GGA-PBE predicts that Zr substituting for Hf in C15 HfFe2 [Fd-3m] (25% Zr) has a unit-cell parameter a of 6.989 Å, a mean distance between the dopant and its 16 nearest neighbours of 2.935 Å and a per-atom volume change ΔV/V0 of 0.458 %.

HSE06 hybrid DFT gives the (001) face of ReSTe [#216] (15.3 Å thick layer) a computed bandgap of 0.0 eV.

rSCAN gives Se_Bi^0 in Na3BiSe4 [#217] (32-atom supercell, referenced to the pure elements) (remark: doubtful: it includes the strain energy of another functional's geometry) a formation energy of 1.3 eV.

PBE0@PBE predicts that the (100) surface of Li2Bi2Se3S [Imm2] (11.2 Å film) has a computed bandgap of 2.0 eV.

GGA-PBEsol predicts that H_i^0 in yttrium niobate (YNbO4) [#13] (24 atoms per supercell) has a net spin magnetic moment per cell of 1 Bohr magnetons.

GGA-PBEsol gives Si_Ti^0 in titanium monosilicide (TiSi) [#65] (biaxial ε∥ = +0.8% on (010), 32 atoms/cell) a N(E) within ~0.4 eV of EF of 0.608 states/eV per atom.

GGA-PBEsol gives TiWO5 [#31] a formation enthalpy of -2.5 eV atom⁻¹.

PET-MAD-S 1.6 (machine-learned potential) predicts that ZrTi4N5 [I4/mmm] has a GH of 146.2 GPa, an E_VRH of 364.9 GPa, an elastic stiffness coefficient c11 of 427.7 GPa, an elastic stiffness coefficient c12 of 205.0 GPa, an elastic stiffness coefficient c13 of 99.31 GPa and an elastic stiffness coefficient c33 of 511.9 GPa.

GGA-PBEsol predicts that the (100) face of anatase hafnium oxide (6.0 Å thick layer) has an ionization energy of 6.4 eV.

GGA-PBE gives the (100) surface of IrCuAl4 [I422] (12.2 Å film) an E_surf of 1.5 J/m2.

GGA-PBEsol predicts that V_Sn^0 (site 1 of 4) in ordered Sn0.5Si0.125Ge0.375 [#6] (32-atom supercell, referenced to the pure elements) has a formation energy of 2.5 eV.

PW91 predicts that Al3InPAs3 [Amm2] has a mixing energy relative to In4PAs3 and Al4PAs3 in the Amm2 structure of 10.35 meV atom⁻¹.

PET-OMAD-S+D3(BJ) (machine-learned potential) predicts that the (11-20) face of CuPt-ordered Ga0.5Al0.5As (8.1 Å thick layer) has an E_surf of 1.0 J/m2.

DFT-LDA gives Si3CGe2 [#8] a N(E) within ~0.4 eV of EF of 0.085 states/eV per atom.

GGA-PBEsol predicts that the (001) surface of BeO [P42/mnm] (9.4 Å film) has a computed Eg^dir of 5.442 eV. Experimentally, bulk BeO (P63mc) has a band gap of 10.4 eV.

HSE06 hybrid DFT predicts that the (11-20) face of ordered AlP0.5As0.5 [#160] (17.8 Å thick layer) has a computed bandgap of 1.6 eV.

PET-MAD-S 1.6 (machine-learned potential) predicts that the (110) face of rock salt barium telluride [#225] (7.5 Å thick layer) has an E_surf of 0.6 J/m2.

PET-OMat-S (machine-learned potential) predicts that ordered LiCl0.75Br0.25 [#166] has a formation enthalpy of -1.9 eV atom⁻¹.

DFT-LDA predicts that AlInGa6N8 [Cm] has a harmonic average of the effective mass of holes over crystal directions of 0.520 m_e.

GGA-PBEsol gives a neutral C interstitial in TiNiAl4 [Amm2] (36-atom cell) a N(E) within ~0.4 eV of EF of 0.466 states/eV per atom.

r2SCAN meta-GGA predicts that the (100) face of LaPd2Sb2 [#129] (9.3 Å thick layer) (remark: doubtful: it includes the strain energy of another functional's geometry) has an E_surf of 0.8 J/m2.

GGA-PBE gives Sc2AlInN4 [#25] (remark: doubtful: it includes the strain energy of another functional's geometry) a formation enthalpy of -1.3 eV atom⁻¹.

GGA-PBEsol gives Si2GeC [P-4m2] a mass per unit volume of 3.889 g/cm3, an average nearest-neighbor distance ⟨dNN⟩ of 2.066 Å, a mean bond length at the C site for 4-fold coordination of 1.981 Å and a mean bond length at the Ge site for 4-fold coordination of 2.320 Å.

PBE+D3 predicts that Ga_Al (3-fold site) in Al2NP [#156] (1 in every 18, with -0.5% equibiaxial strain parallel to (0001) in the ordered crystal's frame) has a computed largest gap near EF of 0.233 eV and a computed HOMO-LUMO gap of 0.000 eV.

r2SCAN meta-GGA gives a two-dimensional structure of BiSb3Se3Te3 [#8] (2 ML) (remark: doubtful) a CBM depth below vacuum of 4.9 eV.

GGA-PBEsol gives a (11-20) film of AuAg (about 9 Å thick ({110} on the underlying cubic axes), with Mg for the outermost Ag) a computed bandgap of 0.0 eV.

GGA-PBE predicts that the (110) surface of Hf2CN [P4/mmm] (9.1 Å film) (remark: doubtful: it includes the strain energy of another functional's geometry) has an E_surf of 1.7 J/m2.

r²SCAN+D3(BJ)-ATM predicts that Zn substituting for Al (next to 9 Al and 2 Ru) in RuCuAl12 [Amm2] (1 in 48) has a N(E) within ~0.4 eV of EF of 0.378 states/eV per atom.

GGA-PBEsol predicts that the (010) surface of MgCdZn2S4 [Cm] (3.9 Å film) has a CBM depth below vacuum of 3.4 eV.

r2SCAN meta-GGA gives V_Y^0 in YCu2 [#74] (24 atoms per supercell) (remark: doubtful: the average over energy may be far from the value at the Fermi level itself, and can even change the other way) a N(E) within ~0.4 eV of EF of 0.581 states/eV per atom.

SevenNet-0 (machine-learned potential) predicts that Fe3Co2Pt [P4/mmm] has a mean atomic volume of 12 Å³ per atom.

HSE06@PBE predicts that a two-dimensional structure of Hf2ZrS6 [#12] (2 ML) has an ionization energy of 6.9 eV.